DFT results

Q: What does DFT-r2SCAN give for rhombohedral Rh2S3 [R-3c] (absolute temperature 300 K)?
A: The frequency at which the normalised accumulated lattice thermal conductivity reaches 50% is 83 cm-1 and the frequency at which the normalised accumulated lattice thermal conductivity reaches 90% is 144 cm-1.

Q: What does r2SCAN+U give for tetragonal TaGaMnO6 [P4_2nm] (absolute temperature 300 K)?
A: The frequency at which the normalised accumulated lattice thermal conductivity reaches 50% is 65 cm-1 and the frequency at which the normalised accumulated lattice thermal conductivity reaches 90% is 211 cm-1.

Q: What does DFT-r2SCAN give for monoclinic CuGeSiP3 [Cm] (absolute temperature 600 K)?
A: The frequency at which the normalised accumulated lattice thermal conductivity reaches 50% is 56 cm-1 and the frequency at which the normalised accumulated lattice thermal conductivity reaches 90% is 131 cm-1.

Q: What does DFT-r2SCAN give for tetragonal RhGaCuO4 [P4_122] (absolute temperature 300 K)?
A: The frequency at which the normalised accumulated lattice thermal conductivity reaches 50% is 50 cm-1 and the frequency at which the normalised accumulated lattice thermal conductivity reaches 90% is 151 cm-1.

Q: What does DFT-r2SCAN give for α-Ti4Bi2O11 (absolute temperature 300 K)?
A: The frequency at which the normalised accumulated lattice thermal conductivity reaches 50% is 63 cm-1 and the frequency at which the normalised accumulated lattice thermal conductivity reaches 90% is 321 cm-1.

Task: estimate the r2SCAN+U result for monoclinic GaMnTeO6 [C2/c] (absolute temperature 600 K).
Answer: frequency at which the normalised accumulated lattice thermal conductivity reaches 50% 82 cm-1 and frequency at which the normalised accumulated lattice thermal conductivity reaches 90% 254 cm-1

Task: estimate the DFT-r2SCAN result for hexagonal CrBeSm3S7 [P6_3] (absolute temperature 600 K).
Answer: frequency at which the normalised accumulated lattice thermal conductivity reaches 50% 39 cm-1 and frequency at which the normalised accumulated lattice thermal conductivity reaches 90% 156 cm-1

Task: estimate the r2SCAN+rVV10 result for orthorhombic SnZrSe4 [Imm2] (absolute temperature 300 K).
Answer: frequency at which the normalised accumulated lattice thermal conductivity reaches 50% 36 cm-1 and frequency at which the normalised accumulated lattice thermal conductivity reaches 90% 81 cm-1

Q: What does r2SCAN+rVV10 give for monoclinic GaBiTe [Pm] (absolute temperature 600 K)?
A: The frequency at which the normalised accumulated lattice thermal conductivity reaches 50% is 27 cm-1 and the frequency at which the normalised accumulated lattice thermal conductivity reaches 90% is 73 cm-1.

Q: What does r2SCAN+U give for ZnCoPdO4 [Imma] (at 600 K)?
A: The frequency at which the normalised accumulated lattice thermal conductivity reaches 50% is 65 cm-1 and the frequency at which the normalised accumulated lattice thermal conductivity reaches 90% is 184 cm-1.

Q: What does r2SCAN+U give for cubic Mo2ZnO4 [Fd-3m] (absolute temperature 300 K)?
A: The frequency at which the normalised accumulated lattice thermal conductivity reaches 50% is 73 cm-1 and the frequency at which the normalised accumulated lattice thermal conductivity reaches 90% is 164 cm-1.

Task: estimate the r2SCAN+U result for rhombohedral MoSc3O6 [R-3] (absolute temperature 600 K).
Answer: frequency at which the normalised accumulated lattice thermal conductivity reaches 50% 83 cm-1 and frequency at which the normalised accumulated lattice thermal conductivity reaches 90% 214 cm-1

Task: estimate the DFT-r2SCAN result for orthorhombic Cu2SrO3 [Cmmm] (absolute temperature 600 K).
Answer: frequency at which the normalised accumulated lattice thermal conductivity reaches 50% 78 cm-1 and frequency at which the normalised accumulated lattice thermal conductivity reaches 90% 256 cm-1

Task: estimate the DFT-r2SCAN result for Sr-åkermanite (MgSr2Si2O7) [P-42_1m] (absolute temperature 300 K).
Answer: frequency at which the normalised accumulated lattice thermal conductivity reaches 50% 54 cm-1 and frequency at which the normalised accumulated lattice thermal conductivity reaches 90% 333 cm-1

Task: estimate the r2SCAN+rVV10 result for orthorhombic La2Te2S [Cmc2_1] (absolute temperature 300 K).
Answer: frequency at which the normalised accumulated lattice thermal conductivity reaches 50% 37 cm-1 and frequency at which the normalised accumulated lattice thermal conductivity reaches 90% 94 cm-1

Q: What does DFT-r2SCAN give for monoclinic ZrHfCa2N4 [P2/m] (absolute temperature 300 K)?
A: The frequency at which the normalised accumulated lattice thermal conductivity reaches 50% is 98 cm-1 and the frequency at which the normalised accumulated lattice thermal conductivity reaches 90% is 304 cm-1.

Q: What does r2SCAN+U give for trigonal FeBi2Ba3O9 [P-3m1] (absolute temperature 300 K)?
A: The frequency at which the normalised accumulated lattice thermal conductivity reaches 50% is 78 cm-1 and the frequency at which the normalised accumulated lattice thermal conductivity reaches 90% is 266 cm-1.

Q: What does r2SCAN+rVV10 give for rhombohedral DyKS2 [R-3m] (absolute temperature 300 K)?
A: The frequency at which the normalised accumulated lattice thermal conductivity reaches 50% is 64 cm-1 and the frequency at which the normalised accumulated lattice thermal conductivity reaches 90% is 126 cm-1.

Task: estimate the DFT-r2SCAN result for Sr2Mg17 [P63/mmc] (at 600 K).
Answer: frequency at which the normalised accumulated lattice thermal conductivity reaches 50% 48 cm-1 and frequency at which the normalised accumulated lattice thermal conductivity reaches 90% 152 cm-1

Task: estimate the DFT-r2SCAN result for tetragonal Ge [P4_32_12] (absolute temperature 600 K).
Answer: frequency at which the normalised accumulated lattice thermal conductivity reaches 50% 41 cm-1 and frequency at which the normalised accumulated lattice thermal conductivity reaches 90% 87 cm-1

Task: estimate the DFT-r2SCAN result for Ca3CuRhO6 [C2/c] (at 300 K).
Answer: frequency at which the normalised accumulated lattice thermal conductivity reaches 50% 70 cm-1 and frequency at which the normalised accumulated lattice thermal conductivity reaches 90% 211 cm-1

Q: What does DFT-r2SCAN give for monoclinic CuSrBaO3 [C2/m] (absolute temperature 600 K)?
A: The frequency at which the normalised accumulated lattice thermal conductivity reaches 50% is 56 cm-1 and the frequency at which the normalised accumulated lattice thermal conductivity reaches 90% is 218 cm-1.

Q: What does r2SCAN+U give for monoclinic Mo2CaBa3O9 [C2] (absolute temperature 300 K)?
A: The frequency at which the normalised accumulated lattice thermal conductivity reaches 50% is 58 cm-1 and the frequency at which the normalised accumulated lattice thermal conductivity reaches 90% is 254 cm-1.

Task: estimate the DFT-r2SCAN result for tetragonal HgCu3Ca2Ba2O8 [P4/mmm] (absolute temperature 600 K).
Answer: frequency at which the normalised accumulated lattice thermal conductivity reaches 50% 119 cm-1 and frequency at which the normalised accumulated lattice thermal conductivity reaches 90% 425 cm-1